Calculated properties

silicon(IV) sulfide (SiS2), two-dimensional (2D) nanosheet
functional: HSE06+D3
calculated E_g (direct): 2.993 eV

LuOBr, sheet, two layers, turned 180°, Br over O
functional: HISS+SOC
calculated E_g (direct): 5.545 eV

VSe2H, sheet, two layers, parallel, Se over V
functional: rVV10
calculated E_g (direct): 1.594 eV

GaAlSeS, two-dimensional (2D) nanosheet
functional: LDA (VWN)
calculated E_g (direct): 2.311 eV

Ga2TeSe, two-dimensional (2D) nanosheet
functional: r2SCAN+D3(BJ)
calculated E_g (direct): 1.726 eV

SnAt2, sheet, two layers, parallel, At over Sn
functional: DFT-HSE06
calculated E_g (direct): 2.052 eV

Te2Se, two-dimensional (2D) nanosheet, bilayer, one layer rotated by 180°, Te directly above Se
functional: HSE12s
calculated E_g (direct): 0.837 eV

Ag2BrI, sheet
functional: HSE06@PBE
calculated E_g (direct): 2.695 eV